1. intermetallic YCu4Al2 (space group I4/mmm), (1 0 1)-oriented surface, 7.9 Å thick layer: WC (remark: doubtful) mean density of states in a window of roughly ±0.2 eV centred on EF 0.362 states/eV per atom
2. intermetallic Ag2In, slab cut parallel to the (101) plane, ~8 Å thick ({610} of the parent cubic lattice), outermost In replaced by Sn: HISS (remark: doubtful) mean density of states in a window of roughly ±0.2 eV centred on EF 0.293 states/eV per atom
3. intermetallic SrRhNiGa2 (space group I-4m2): vdW-DF3-opt2 mean density of states in a window of roughly ±0.2 eV centred on EF 0.403 states/eV per atom
4. intermetallic CoPt, slab cut parallel to the (001) plane, ca. 7 Å thick: DFT (r2SCAN) mean density of states in a window of roughly ±0.2 eV centred on EF 0.988 states/eV per atom, degree of spin polarisation around EF -67.55 %, maximum local spin moment 2.076 Bohr magnetons